First-principles data

RPBE gives the (110) surface of AgGaTe2 (I-42d) (remark: relaxed again to a volume 10% larger than its try's) a RPBE adsorption energy of C of 5.03 eV.

RPBE predicts that BiCu₄P₁₀(0001) surface (R3m) has a RPBE adsorption energy of C of 4.24 eV.

RPBE gives Ga₃Cu₂Sm₃(010) surface (Cmcm) a RPBE adsorption energy of C of 1.96 eV.

RPBE gives the (121) surface of Sc3Cu4Ge4 (Immm) a RPBE adsorption energy of C of 2.65 eV.

RPBE predicts that the (100) surface of Na7Al2Sb5 (P21/m) (remark: relaxed again to a volume 8% larger than its try's) has a RPBE adsorption energy of C of 4.68 eV.

RPBE gives Au₂TiMg(110) surface (Fm3̄m) a RPBE adsorption energy of C of 2.27 eV.

RPBE gives the (0001) surface of Y2AgZn16 (R3m) (remark: relaxed again to a volume 8% larger than its try's) a RPBE adsorption energy of C of 2.30 eV.

RPBE gives CsCl-type AlRu(110) surface a RPBE adsorption energy of C of 1.47 eV.

RPBE predicts that Zn₂Mg₃Ac (P6/mmm) has a RPBE adsorption energy of C of 2.14 eV.

RPBE gives Ga₃CuNd₃(201̄) surface (C2/m) a RPBE adsorption energy of C of 2.17 eV.

RPBE predicts that VGaMn₃Se₈(011̄2) surface (R3m) has a RPBE adsorption energy of C of 3.75 eV.

RPBE gives Zr₃HfCN₃(100) surface (Pm3̄m) a RPBE adsorption energy of C of 2.26 eV.

RPBE predicts that ZnPd₃(112) surface (I4/mmm) has a RPBE adsorption energy of C of 2.442 eV, a *CH₃ adsorption energy ΔE from RPBE of 1.00 eV and a relative adsorption energy Ead(C) − Ead(CH₃) at the RPBE level of 1.44 eV.

RPBE gives AlCa₃As₃(100) surface (Pnma) a RPBE adsorption energy of C of 3.89 eV.

RPBE predicts that Sn₄Cu₄Dy₃(011) surface (Immm) has a RPBE adsorption energy of C of 3.15 eV.

RPBE gives CuAu-type IrNb(101) surface a RPBE adsorption energy of C of 1.71 eV.